SrPd3PtAg (space group R3m, no. 160); PET-OMAD-S (machine-learned potential); formation energy: -0.33 eV per atom